crystal & space group & case & functional & remark & surface energy [J/m²] \\
\hline
AlCoAcLaO6 & #216 & (311) face, non-spin-polarized & DFT-r2SCAN & - & 1.9 \\
SnIn2Te & #122 & (102) face & r2SCAN+rVV10 & - & 0.5 \\
K2YBiTe4 & P2/m & (10-1) surface & r2SCAN+rVV10 & - & 0.4 \\
Sn8Ge23TcTe32 & Cm & (201) surface & r2SCAN+rVV10 & - & 0.4 \\
Tc4Ti4Si7 & #139 & (210) face & DFT-r2SCAN & - & 2.1 \\
Al3La5Ge3O18 & #2 & (1-10) face & DFT-r2SCAN & - & 1.4 \\
FeReV6 & #139 & (100) face & DFT-r2SCAN & - & 2.8 \\
AlFe2Mn2WVSi & #115 & (111) face, non-spin-polarized & DFT-r2SCAN & - & 3.5 \\
AlCsSi & #129 & (001) face & r2SCAN+rVV10 & - & 0.1 \\
PdOsRe3Ti5 & #6 & (10-1) face & DFT-r2SCAN & - & 2.9 \\
PdNiTe2Se2 & #6 & (001) face, non-spin-polarized & r2SCAN+rVV10 & - & 0.4 \\
Co4Zr7As8 & #216 & (111) face, non-spin-polarized & DFT-r2SCAN & may be polar & 1.8 \\